With DFT (r2SCAN), we obtain for YSc3Si6Ge6 (space group Cm) an average distance d_avg from Y to the 10 nearest atoms of 2.950 angstrom and an average distance d_avg from Sc to the 10 nearest atoms of 2.886 angstrom.